First-principles data

r²SCAN with spin–orbit coupling gives electron carriers in Ho2O2(CN2) in P-3m1 an absolute Seebeck coefficient S(T = 900 K) at doping level N = 1e+18 cm⁻³ of -624 uV/K, an absolute Seebeck coefficient S(T = 900 K) at doping level N = 1e+19 cm⁻³ of -427 uV/K, an absolute Seebeck coefficient S(T = 900 K) at doping level N = 1e+20 cm⁻³ of -241 uV/K and an absolute Seebeck coefficient S(T = 900 K) at doping level N = 1e+21 cm⁻³ of -115 uV/K. r²SCAN+rVV10 gives TaOF3 in Cmcm an rms displacement u_rms of Ta along [100] at T = 298 K of 0.093 Å, a Ta rms displacement from equilibrium along b, ⟨u_b²⟩^(1/2), at 298 K of 0.057 Å, a u_rms of Ta along c at 298 K of 0.057 Å, an rms displacement u_rms of O along [100] at T = 298 K of 0.117 Å, an O rms displacement from equilibrium along b, ⟨u_b²⟩^(1/2), at 298 K of 0.088 Å and a u_rms of O along c at 298 K of 0.078 Å. r2SCAN predicts that Tb3FeGaS7 in P63 has a F_vib(50 K) of 36 meV per atom, a F_vib(100 K) of 32 meV per atom, a F_vib(200 K) of 14 meV per atom, a F_vib(298 K) of -13 meV per atom, a F_vib(600 K) of -141 meV per atom and a F_vib(1000 K) of -368 meV per atom. r²SCAN with spin–orbit coupling gives AuAlTe in C2/m (remark: The undoped crystal's own electrons and holes change the coefficient by 10 μV/K or more up to 10²⁰ per cm³ at 300 K, up to 10²⁰ at 600 K and up to 10²⁰ at 900 K, and the second set's often at heavier doping and lower temperature too. Those values, of which some even have their sign reversed, hang on the overlap, and on giving electrons and holes the same relaxation time. r2SCAN can close a real gap. HSE06 gives these bands no gap) a ratio of electrical conductivity to relaxation time along the highest-conductivity axis at 300 K without doping of 55 ×10¹⁸ per Ω m s, a ratio of electrical conductivity to relaxation time along the highest-conductivity axis at 600 K without doping of 60 ×10¹⁸ per Ω m s, a ratio of electrical conductivity to relaxation time along the highest-conductivity axis at 900 K without doping of 69 ×10¹⁸ per Ω m s, a second-highest principal conductivity over scattering time at 300 K without doping of 55 ×10¹⁸ per Ω m s, a second-highest principal conductivity over scattering time at 600 K without doping of 58 ×10¹⁸ per Ω m s and a second-highest principal conductivity over scattering time at 900 K without doping of 65 ×10¹⁸ per Ω m s. r²SCAN+U gives CoMnSeO6 in C2/c a Co-projected ⟨ω_ph⟩ of 366 cm-1, a Mn-projected ⟨ω_ph⟩ of 243 cm-1, a Se-projected ⟨ω_ph⟩ of 318 cm-1 and an O-projected ⟨ω_ph⟩ of 504 cm-1. HSE06 with spin–orbit coupling gives hole carriers in SnGeO4 in I4_1md an absolute Seebeck coefficient S(T = 600 K) at doping level N = 1e+18 cm⁻³ of 637 uV/K, an absolute Seebeck coefficient S(T = 600 K) at doping level N = 1e+19 cm⁻³ of 439 uV/K, an absolute Seebeck coefficient S(T = 600 K) at doping level N = 1e+20 cm⁻³ of 247 uV/K and an absolute Seebeck coefficient S(T = 600 K) at doping level N = 1e+21 cm⁻³ of 96 uV/K. r2SCAN predicts that LuCu2O4 in C2/c has an rms displacement u_rms of O along [100] at T = 298 K of 0.076 Å, an O rms displacement from equilibrium along b, ⟨u_b²⟩^(1/2), at 298 K of 0.065 Å and a u_rms of O along c at 298 K of 0.075 Å. r2SCAN gives In2Sn3S7 in P2_1/m an ε(0) of 61.1.